Simulation summary

When AgIrS2 (P-3m1) is calculated with GAM (remark: without LO-TO splitting), the ω_max(Γ) is 302 1/cm. We ran r2SCAN+rVV10 on rhombohedral graphite (C) (R-3m, No. 166) (+2% uniaxial strain along [11-20], other dimensions held) (remark: without LO-TO splitting) and found that its ω_max(Γ) is 1549 1/cm. When unstrained C (diamond, Fd-3m) is measured, the highest zone-centre phonon is 1331 cm⁻¹ (Raman). When orthorhombic Ag1 As1 Se1 (Pnma, No. 62) is calculated with DFT (PBEsol) (remark: without LO-TO splitting), the ω_max(Γ) is 255 1/cm. When tetragonal Cu1 Li1 Sc2 Se4 (I-42m, No. 121) (+5.4% shear strain between [100] and [001]) is calculated with DFT (PBEsol) (remark: without LO-TO splitting), the ω_max(Γ) is 324 1/cm. We ran N12 on Na2TlInBr4 (P2/m) (remark: without LO-TO splitting) and found that its ω_max(Γ) is 157 1/cm. When rhombohedral Cr1 F6 Sb1 (R-3, No. 148) is calculated with PET-OMat-S (machine-learned potential) (remark: without LO-TO splitting), the ω_max(Γ) is 543 1/cm. We ran DFT (PBEsol) on cubic ordered Mg0.25Zn0.75Se (P-43m, No. 215) (remark: without LO-TO splitting) and found that its ω_max(Γ) is 298 1/cm. When rhombohedral In2 La1 O6 Sc1 (R-3, No. 148) (-1.6% uniaxial strain along [11-20]) is calculated with DFT (r2SCAN) (remark: without LO-TO splitting), the ω_max(Γ) is 597 1/cm. We ran DFT (r2SCAN) on orthorhombic Hf1 Re1 Ti2 (Immm, No. 71) (remark: without LO-TO splitting) and found that its ω_max(Γ) is 267 1/cm. When monoclinic ordered Sc0.5Ga0.5N (P2/m, No. 10) (+2.4% biaxial strain in the (100) plane) is calculated with DFT (r2SCAN) (remark: without LO-TO splitting), the ω_max(Γ) is 704 1/cm. We ran rVV10 on trigonal Ge1 S3 Se3 Zr2 (P3m1, No. 156) (+0.75% biaxial strain in the (10-10) plane) (remark: without LO-TO splitting) and found that its ω_max(Γ) is 314 1/cm. We ran DFT (r2SCAN) on SbScF6 (R-3) (remark: without LO-TO splitting) and found that its ω_max(Γ) is 570 1/cm. When rhombohedral F6 Sc1 Tl1 (R-3, No. 148) (+1.2% uniaxial strain along [0001]) is calculated with DFT (PBEsol) (remark: without LO-TO splitting), the ω_max(Γ) is 579 1/cm. We ran DFT (r2SCAN) on tetragonal Mn1 P1 Pd5 (P4/mmm, No. 123) (remark: without LO-TO splitting) and found that its ω_max(Γ) is 324 1/cm. When Sc3Ru2Cd (P4/mmm) is calculated with DFT (r2SCAN) (remark: without LO-TO splitting), the ω_max(Γ) is 305 1/cm. We ran DFT (r2SCAN) on MgZn3S2Se2 (R3m) (+1% uniaxial strain along [0001]) (remark: without LO-TO splitting) and found that its ω_max(Γ) is 375 1/cm.